DFT results

1. SnGe (space group P6_3mc), pressure: 4.5 GPa: PBE enthalpy difference with respect to the zincblende (ZB) structure 16.98 meV/atom
2. SiGe (space group P6_3/mmc), pressure: 4 GPa: PET-OMat-S (machine-learned potential) enthalpy difference with respect to the zincblende (ZB) structure 276.8 meV/atom
3. rock salt niobium monocarbide (space group Fm-3m), pressure: 10 GPa: PET-OMat-S (machine-learned potential) enthalpy difference with respect to the zincblende (ZB) structure -722.7 meV/atom